Calculated properties

When BIn₃P₃Sb (space group Amm2, no. 38) is calculated with r²SCAN, the hole eff. mass (directional harmonic avg.) is 0.118 mₑ.